Within DFT-HSE06, YAl2O3N (space group Cmcm) is found to have a calculated electronic band gap of 3.76 eV. Within DFT-r2SCAN, Re4FeAlB2 (space group P-6m2) is found to have a noncollinear stabilization energy relative to the most stable collinear configuration of 11.7 meV per magnetic atom, an energy lowering due to spin noncollinearity with the structure frozen of 0.0 meV per magnetic atom, an energy gain of noncoplanar order over the lowest coplanar or collinear state of 0.0 meV per magnetic atom, an energy gain of the lowest magnetic state found (collinear or noncollinear) over the trial's own order of 11.7 meV per magnetic atom, an angle between the nearest non-collinear spins of 120 ° and a net magnetization per magnetic atom after relaxation of the spin directions of 0.00 μB. The (110) surface of Tl2CdSe2 (space group Ibam) was studied in r2SCAN+rVV10, where its E_surf equals 0.32 J/m^2. Cd4AlPTe4 (space group P2_1) was studied in r2SCAN+rVV10, where its theoretical density equals 5.37 g/cm^3, its ΔE vs. competing phases equals 47 meV atom⁻¹ and its cohesive energy per atom equals 2.78 eV per atom. Mg-Tschermak orthopyroxene (MgAl2SiO6) was studied in DFT-r2SCAN, where its theoretical density equals 3.36 g/cm^3, its ΔE vs. competing phases equals 42 meV atom⁻¹ and its cohesive energy per atom equals 6.21 eV per atom. CuMnSbO4F2 (space group Pna2_1) was studied in r2SCAN+U, where its theoretical density equals 5.68 g/cm^3 and its ΔE vs. competing phases equals 50 meV atom⁻¹. BaZr(BO3)2 (space group R-3c) was studied in DFT-r2SCAN, where its calculated electronic band gap equals 4.85 eV. Within DFT-r2SCAN, hexagonal GeO2 is found to have a calculated Eg^dir of 4.28 eV. In the lab, GeO2 (P3221) shows a band gap of 6.6 eV (hexagonal, quartz type). BaIn2ZrSe6 (space group P-1) was studied in DFT-r2SCAN, where its ΔEf equals -1.32 eV per atom. Within r2SCAN+rVV10, CoAu2Te5 (space group C2/c) is found to have a V/N of 26.0 Å^3/atom. Cu2PSe4F (space group C2) was studied in r2SCAN+rVV10, where its theoretical density equals 4.34 g/cm^3, its ΔE vs. competing phases equals 150 meV atom⁻¹ and its cohesive energy per atom equals 3.35 eV per atom. Within the RPA on a reaction (on r2SCAN's orbitals, with some energies from r2SCAN+rVV10), CaBiSiO4Cl (space group P2/c) (reaction: cathode_Li) (remark: from its rivals) is found to have an average discharge voltage to a 1.5 V cutoff vs. Li metal (RPA) of 2.37 V. Within DFT-r2SCAN, ZrTa2C2 (space group Fddd) is found to have a net magnetization of 0.00 μ_B/atom. Within DFT-r2SCAN, GaSi (space group P-1) is found to have a V/N of 20.2 Å^3/atom. Within r2SCAN+U, CuFe2O4 (space group C2/m) is found to have a V/N of 11.2 Å^3/atom. Within r2SCAN+rVV10, NbCo2 (space group P4/mmm) (remark: the magnetic order is undecided) is found to have a maximum on-site magnetic moment of 1.86 μB, a magnetization of 0.85 T, an absolute spin polarisation at the Fermi level of 24 % and a FM stabilisation energy against the most favourable competing order of 0.0 meV per magnetic atom.